We ran r2SCAN+rVV10 on the band of the O-H stretch of weakly hydrogen-bonded OH bonded to Si (the higher in wavenumber of 2 such; 4 modes per cell) at the reacting site after the step O-MoOCl3* + H2O → O-MoOCl2(OH)* + HCl (earlier: MoOCl4 binds at O-H and loses Cl as HCl) on SiO2(101) (α-cristobalite, 4.9 single silanols/nm²) (1.6 nm² cell) (remark: not checked against measurements; the product may have lower forms) and found that its absolute IR intensity A per cell (E-field perpendicular to the surface) is 40 km/mol.
We ran LAK on r2SCAN geometries on an O atom (bonded to 4 In; 2.75 Å from the defect) at an O vacancy (charge +2; the missing O was bonded to 4 In; nearest metals In at 2.3 Å, In at 2.4 Å, In at 2.5 Å, In at 2.6 Å and Ga at 3.5 Å) in amorphous In-Ga-Zn oxide (In:Ga:Zn = 3:1:2) (remark: such values missed their lab check; a learned potential made the glass) and found that its ¹⁷O QCC (C_Q) is -1.81 MHz.